| Compound | Space group | System | Theory | Remark | Result |
|---|---|---|---|---|---|
| HfO4Zr | Pc | N interstitial defect (N_i), spin magnetic moments of 0 and 1 μB in charge states -1 and -2, respectively | DD-r²SCAN + one-dimensional multiphonon theory with HSE06 coupling | one charge is never the lowest (negative U); the host also self-traps holes; other routes probably dominate; such values missed their lab check badly, and real capture can be far faster | σp (direct multiphonon, 300 K, q = -2) 1.7e-21 cm² |
| Al3N4Y | Cm | Bi on the Y site (Bi_Y), atomically ordered alloy | DD-RSH-CAM | - | zero-phonon line for hole capture in charge state +1 2.25 eV; reorganization energy for hole capture by the q = +1 defect 0.74 eV; mean energy of the phonons coupled to hole capture by a centre of charge +1 71 meV; lower-bound estimate of the Huang–Rhys parameter S for hole trapping in charge state +1 10.4; classical nonradiative hole-trapping barrier (defect charge +1 before capture) 0.77 eV; emission maximum assuming radiative hole capture by a center of charge +1 1.51 eV |
| Al2Cu | I4/mcm | Bi on the Cu site (Bi_Cu) | optB86b-vdW on r²SCAN geometries | not checked against measurements | solution energy of Bi relative to bulk Bi and bulk Cu 3.05 eV |
| stack of HfO2 (monoclinic, (010) orientation) between TiN(001) electrodes with its oxygen content raised by 7.5 atoms/nm² | - | N atom (bonded to 1 C at 1.42 Å and 4 Ti at 2.16 to 2.22 Å; bonded to the added C; in the electrode's outer plane) at C on O's site (1.0 Å outside the electrode's outer plane) in a stack | r²SCAN ΔSCF | atoms' shifts narrowly missed their lab check; one small model of the interface; includes a wider rearrangement of the stack; atoms move off their sites | N 1s CLS vs. the same atom with the defect absent 1.55 eV |
| amorphous Ga-Zn-O with Ga:Zn = 1:1 | - | O atom (bonded to 2 Ga and 1 Zn; to 2 Ga and 2 Zn without the defect; 2.38 Å from the defect) at interstitial H (charge +1; as a hydroxyl; nearest metals Zn at 2.3 Å, Ga at 2.3 Å, Zn at 2.4 Å, Ga at 2.6 Å and Ga at 2.6 Å) | r2SCAN | not checked against measurements; a learned potential made the glass; without the cell's charged background, about 0.2 eV higher per unit of positive charge; with the core hole its sign may differ | initial-state O 1s core-level binding energy shift relative to the O average in the defect-free film -0.67 eV; change in the atom's initial-state O 1s binding energy on introducing the defect -0.32 eV |
| cristobalite-like GeSe2 | I-42d | interstitial Li | DD-RSH-CAM | the carriers may be the host's own; a lower state may be missing; a further charge may be stable; this method missed its lab check | only stable charge state 1 e |
| reaction Hf(CH3)2Cp2(g) + 1/2 Si2Cl6(g) + 11/2 H2(g) → HfSi(s) + 6 C2H4(g) + 3 HCl(g) | - | - | optB88-vdW//rev-vdW-DF2 | this method missed its lab check, putting depositions too far uphill | ΔE_elec of reaction 3.94 eV; reaction Gibbs energy at 200 °C with all gaseous species at partial pressures of 1 bar 2.30 eV; reaction Gibbs energy at 300 °C with all gaseous species at partial pressures of 1 bar 1.86 eV; reaction Gibbs energy at 400 °C with all gaseous species at partial pressures of 1 bar 1.44 eV |
| gas-phase dissociation Te(NH2)(NEt2) → Te(NEt2) + NH2 | - | - | r²SCAN-D4//ωB97X-D3(BJ) | not checked against measurements | bond strength (BDE, 0 K) 1.97 eV |
| β-Si3N4(0001) with 6.0 NH2 and 6.0 NH per nm² | - | band of the bend of NH bonded to two Si (the 3rd highest in wavenumber of 3 such; one mode per cell) at the reacting site after the step N-H* + HfBr4 → N-HfBr3* + HBr, 1.5 nm² cell | r²SCAN+rVV10 | not checked against measurements; the product may have lower forms | IR band intensity per simulation cell (electric field along the surface normal) 1.3 km/mol |
| periclase (MgO) | - | Pt on the Mg site (Pt_Mg), spin magnetic moments of 0 and 1 μB in charge states +2 and +1, respectively | r2SCAN | such values missed their lab check | reorganization energy in charge state +2, from the optimized geometry of charge state +1 1.57 eV; SHR in charge state +2, from the geometry of charge state +1 22; ħω_eff, charge state q = +2, along the +2/+1 configuration coordinate 68 meV; reorganization energy in charge state +1, from the optimized geometry of charge state +2 1.68 eV; SHR in charge state +1, from the geometry of charge state +2 25; ħω_eff, charge state q = +1, along the +2/+1 configuration coordinate 64 meV |
| H-terminated Si0.5Ge0.5(100)-(2×1) with one H per dimer atom | - | etch step H(g) → H (on the site's neighbour Si), with the surface's Ge-Si parted (the first reaction of H• near the Si-Si back bond of (*GeH)(*Si)2SiH), near the site: one Si that starts bonded to Si at 2.35, Ge at 2.38, Ge at 2.40 and Ge at 2.41 Å, 1.22 nm² cell | r²SCAN+rVV10 | its k-points omit Γ, so the gap may be too wide; one random arrangement of the alloy | vacuum-referenced highest occupied eigenvalue of the slab prior to the step -5.06 eV; energy of the lowest unoccupied state of the initial slab, referenced to vacuum -3.38 eV |
| MgAl2O4 (amorphous) | - | reaction Mg-O + HF → Mg-F + H-O of one molecule with one Mg-O bond, for one 1.96 Å bond chosen for a low-energy transition state, attacked Mg bonded to 5 O, leaving O bonded to 2 Al and 1 Mg at 109° and 133° to that bond | PBE0-D3(BJ) on r²SCAN+rVV10 geometries | the same calculation in r2SCAN+rVV10 missed its lab check on reaction energies; a learned potential made the glass; other bonds change too; the search is unsure in glasses with a metal; the attacked bond doesn't fully break | overall reaction energy from the free gas molecule and guest-free glass to the product (negative if downhill) -0.63 eV |